DFT results

Calculations on the Cu-Ag-Zn compound CuAg4Zn4 (space group I4/mmm) with r2SCAN yield a density of 9.231 g/cm³, a mean distance to the nearest neighbour of 2.675 Å, a lattice constant a of 8.333 Å, a lattice constant c of 3.920 Å and a mean distance from the Cu site to its 12 nearest neighbours of 2.707 Å. With HSE06+D3, we obtain for carbon dioxide (space group Pa-3) (ε_[110] = +3%, uniaxial) a density of 1.580 g/cm³, a mean distance to the nearest neighbour of 1.162 Å, a shortest distance from O to its first shell of neighbours of 1.162 Å and a longest distance from O to its first shell of neighbours of 1.163 Å. Experiment gives unstrained CO2 (solid, Pa-3) a density of 1.53 g/cm³. Calculations on Al8P5As3 (space group Amm2) with HSE06 yield a density of 2.889 g/cm³, a mean distance to the nearest neighbour of 2.394 Å, a lattice constant a of 3.926 Å, a lattice constant b of 7.853 Å, a lattice constant c of 22.20 Å and a mean distance from the As site to its 4 nearest neighbours of 2.441 Å. Calculations on the zirconium aluminum silicide Zr6AlSi (space group P-6m2) with r2SCAN yield a density of 6.106 g/cm³, a mean distance to the nearest neighbour of 2.986 Å, a lattice constant a of 6.147 Å, a lattice constant c of 5.007 Å and a mean distance from the Al site to its 12 nearest neighbours of 3.058 Å. With PBEsol, we obtain for the Fe-Pt-Pd compound Fe6PtPd (space group Fm-3m) (ε_[001] = +0.5%, uniaxial) a density of 10.68 g/cm³, a mean distance to the nearest neighbour of 2.590 Å, a shortest distance from Pd to its first shell of neighbours of 2.590 Å, a longest distance from Pd to its first shell of neighbours of 2.599 Å and a mean transverse strain of -0.225 %. Calculations on the Rh-Pd-Bi compound RhPdBi (space group P4/nmm) with r2SCAN yield a density of 12.31 g/cm³, a mean distance to the nearest neighbour of 2.733 Å, a lattice constant a of 4.143 Å, a lattice constant c of 6.575 Å and a mean distance from the Bi site to its 5 nearest neighbours of 2.729 Å. With PBEsol, we obtain for the Ti-Mo-Co compound TiMoCo (space group Imm2) a density of 8.239 g/cm³, a mean distance to the nearest neighbour of 2.571 Å, a lattice constant a of 2.822 Å, a lattice constant b of 3.237 Å, a lattice constant c of 8.945 Å and a mean distance from the Ti site to its 11 nearest neighbours of 2.686 Å. With rev-vdW-DF2, we obtain for Ge2AlTaO6 (space group R-3) (R-3 order with 0% unlike pairs) a density of 5.894 g/cm³, a mean distance to the nearest neighbour of 1.996 Å, a lattice constant a of 5.107 Å and a lattice constant c of 33.62 Å. With r2SCAN, we obtain for the Hf-Pt-Fe-Al compound Hf3Pt2FeAl3 (space group P-62m) a density of 11.67 g/cm³, a mean distance to the nearest neighbour of 2.639 Å, a lattice constant a of 7.146 Å, a lattice constant c of 3.417 Å and a mean distance from the Fe site to its 6 nearest neighbours of 2.492 Å. Calculations on the cesium silver zirconium selenide Cs2Ag2ZrSe4 (space group C2) with r2SCAN yield a density of 5.026 g/cm³, a mean distance to the nearest neighbour of 2.777 Å, a lattice constant a of 12.35 Å, a lattice constant b of 12.80 Å, a lattice constant c of 8.021 Å and a β of the conventional cell of 112.1 °. Calculations on the W-Ag compound WAg12 (space group Im-3) with PBEsol yield a density of 10.98 g/cm³, a mean distance to the nearest neighbour of 2.767 Å, a lattice constant a of 7.647 Å and a mean distance from the Ag site to its 11 nearest neighbours of 2.860 Å. Calculations on Y3Au2Pd3 (space group P-62m) with r2SCAN yield a density of 9.661 g/cm³, a mean distance to the nearest neighbour of 2.847 Å, a lattice constant a of 7.111 Å, a lattice constant c of 3.846 Å and a mean distance from the Pd site to its 12 nearest neighbours of 3.145 Å. Calculations on the indium gallium arsenide In3Ga2As5 (space group C2) with r2SCAN yield a density of 5.474 g/cm³, a mean distance to the nearest neighbour of 2.514 Å, a lattice constant a of 13.21 Å, a lattice constant b of 5.934 Å, a lattice constant c of 9.349 Å and a β of the conventional cell of 134.7 °. Calculations on C18H12N2Se2 (space group P-1) with rVV10 yield a density of 1.908 g/cm³, a mean distance to the nearest neighbour of 1.200 Å, a lattice constant b of 7.939 Å, a lattice constant c of 12.82 Å and a mean distance from the Se site to its first shell of neighbours of 1.851 Å. Calculations on Rb2UBr6 (space group Fm-3m) (+3% biaxial strain in the (001) plane) with PBEsol yield a density of 4.505 g/cm³, a mean distance to the nearest neighbour of 2.987 Å, a shortest distance from Rb to its first shell of neighbours of 3.832 Å, a longest distance from Rb to its first shell of neighbours of 3.952 Å and a strain normal to the (001) plane of -3.299 %. Calculations on Zn4SSeTe2 (space group P-4m2) with PBEsol yield a density of 5.372 g/cm³, a mean distance to the nearest neighbour of 2.469 Å, a lattice constant a of 4.101 Å, a lattice constant c of 11.54 Å and a mean distance from the Zn site to its 4 nearest neighbours of 2.510 Å. With rev-vdW-DF2, we obtain for InB3N3Sb (space group P3m1) a density of 6.110 g/cm³, a mean distance to the nearest neighbour of 1.809 Å, a lattice constant a of 2.747 Å, a lattice constant c of 12.94 Å and a mean distance from the B site to its first shell of neighbours of 1.647 Å. With r2SCAN, we obtain for W4CrNbCN5 (space group Pm) a density of 13.08 g/cm³, a mean distance to the nearest neighbour of 2.142 Å, a lattice constant a of 5.006 Å, a lattice constant b of 2.882 Å, a lattice constant c of 8.469 Å and a β of the conventional cell of 90.39 °. With r2SCAN, we obtain for Al3NiCuIrSc3 (space group P-62m) a density of 5.838 g/cm³, a mean distance to the nearest neighbour of 2.601 Å, a lattice constant a of 6.540 Å, a lattice constant c of 8.144 Å and a mean distance from the Sc site to its 11 nearest neighbours of 2.963 Å. With r2SCAN, we obtain for BaSr2Zn4 (space group Immm) a density of 4.531 g/cm³, a mean distance to the nearest neighbour of 2.961 Å, a lattice constant a of 4.501 Å, a lattice constant b of 4.625 Å, a lattice constant c of 20.22 Å and a mean distance from the Zn site to its first shell of neighbours of 2.678 Å. Calculations on the tin zinc selenide Sn4ZnSe5 (space group I4) with r2SCAN yield a density of 5.823 g/cm³, a mean distance to the nearest neighbour of 2.694 Å, a lattice constant a of 9.334 Å, a lattice constant c of 6.122 Å and a mean distance from the Zn site to its 5 nearest neighbours of 2.641 Å. Calculations on La4Zn2In (space group R-3m) with r2SCAN yield a density of 6.375 g/cm³, a mean distance to the nearest neighbour of 3.165 Å, a lattice constant a of 5.310 Å, a lattice constant c of 25.64 Å and a mean distance from the In site to its 14 nearest neighbours of 3.488 Å. Calculations on the Pd-Zn-Pb compound Pd8Zn2Pb (space group C2/m) with r2SCAN yield a density of 11.65 g/cm³, a mean distance to the nearest neighbour of 2.630 Å, a lattice constant a of 13.94 Å, a lattice constant b of 4.069 Å, a lattice constant c of 6.245 Å and a β of the conventional cell of 106.8 °. Calculations on Cu5MgS3Te3 (space group P3m1) with r2SCAN yield a density of 5.270 g/cm³, a mean distance to the nearest neighbour of 2.337 Å, a lattice constant a of 3.795 Å, a lattice constant c of 20.74 Å and a mean distance from the Cu site to its 4 nearest neighbours of 2.401 Å. Calculations on Ni4CuAl3 (space group Pmmm) with r2SCAN yield a density of 6.842 g/cm³, a mean distance to the nearest neighbour of 2.444 Å, a lattice constant a of 3.018 Å, a lattice constant b of 3.906 Å, a lattice constant c of 7.810 Å and a mean distance from the Ni site to its 12 nearest neighbours of 2.566 Å. With r2SCAN, we obtain for Mg5SSeTe3 (space group R3m) a density of 3.436 g/cm³, a mean distance to the nearest neighbour of 2.622 Å, a lattice constant a of 4.373 Å, a lattice constant c of 53.87 Å and a mean distance from the Mg site to its 4 nearest neighbours of 2.688 Å. Calculations on the titanium iron tin oxide Ti5FeSn2O (space group Cm) with r2SCAN yield a density of 6.441 g/cm³, a mean distance to the nearest neighbour of 2.262 Å, a lattice constant a of 9.992 Å, a lattice constant b of 5.964 Å, a lattice constant c of 4.749 Å and a β of the conventional cell of 91.80 °. With r2SCAN, we obtain for the Pd-Al compound PdAl (space group Cmcm) a density of 7.491 g/cm³, a mean distance to the nearest neighbour of 2.563 Å, a lattice constant a of 2.796 Å, a lattice constant b of 10.06 Å, a lattice constant c of 4.205 Å and a mean distance from the Pd site to its 11 nearest neighbours of 2.710 Å. In experiments on PdAl (rhombohedral, R-3), the density is 7.75 g/cm³ (298 K, X-ray density, X-ray diffraction). Calculations on the Ti-Au-Zn compound TiAu4Zn3 (space group I41/amd) with PBEsol yield a density of 13.67 g/cm³, a mean distance to the nearest neighbour of 2.720 Å, a lattice constant a of 6.187 Å and a lattice constant c of 13.10 Å. Calculations on the Ba-Sr-Ga compound BaSrGa4 (space group P2/m) with r2SCAN yield a density of 5.102 g/cm³, a mean distance to the nearest neighbour of 2.843 Å, a lattice constant a of 4.975 Å, a lattice constant b of 4.358 Å, a lattice constant c of 7.563 Å and a β of the conventional cell of 90.00 °. Calculations on Hg5MgSe5Te (space group Pmm2) with r2SCAN yield a density of 7.109 g/cm³, a mean distance to the nearest neighbour of 2.674 Å, a lattice constant a of 4.417 Å, a lattice constant b of 4.422 Å, a lattice constant c of 18.54 Å and a mean distance from the Mg site to its 4 nearest neighbours of 2.679 Å. With r2SCAN, we obtain for the Ca-Ni-Ag-Sn compound Ca2Ni4AgSn3 (space group P-4m2) a density of 6.699 g/cm³, a mean distance to the nearest neighbour of 2.669 Å, a lattice constant a of 4.366 Å, a lattice constant c of 10.13 Å and a mean distance from the Sn site to its first shell of neighbours of 2.524 Å.